Simulation summary

| Crystal | Symmetry | System | Functional | Computed band gap E_g [eV] | observed |
|---|---|---|---|---|---|
| ZnTe | Cmcm | - | hybrid DFT (HSE06) | 0.00 | ZnTe (cubic, F-43m): band gap = 2.25 eV (300 K) |
| aphthitalite (NaK3S2O8) | - | pressurized to 2.5 GPa | GLLB-SC | 10.32 | - |
| ZnMnO2 | P3m1 | (0001) in-plane biaxial strain of +3% | DFT (PBE) | 0.00 | - |
| ordered Ta3Ge0.5Si0.5 | Pm-3 | (110) in-plane biaxial strain of -0.5% | DFT (r2SCAN) | 0.00 | - |